First-principles data

compound & space group & functional & modulus of rigidity [GPa] & modulus of elasticity [GPa] \\
\hline
L12 TmPt$_3$ & - & r2SCAN meta-GGA & 85 & 223 \\
Ho2GaSb4 & P-4m2 & r2SCAN+rVV10 & 31 & 78 \\
Na$_2$SrO$_2$ & P$\bar{3}$m1 & r2SCAN+rVV10 & 45 & 111 \\
LiSn4Se5 & I4/m & r2SCAN+rVV10 & 25 & 64 \\
PdPtBi$_2$ & P$\bar{3}$m1 & r2SCAN meta-GGA & 28 & 77 \\
Cu2RhO5 & C2/c & r2SCAN meta-GGA & 80 & 209 \\
CeB12 & Fm-3m & r2SCAN meta-GGA & 217 & 493 \\
AuCdSb & F$\bar{4}$3m & r2SCAN meta-GGA & 16 & 46 \\
Ba(VO)$_2$(AsO$_4$)$_2$ & P2$_1$/c & r2SCAN+U & 29 & 75 \\
CeMgRu & C2/m & r2SCAN meta-GGA & 18 & 50 \\
Mg$_4$V$_2$O$_9$ & P$\bar{3}$c1 & r2SCAN+U & 74 & 194 \\
Zr5Te6 & P-3m1 & r2SCAN+rVV10 & 47 & 118 \\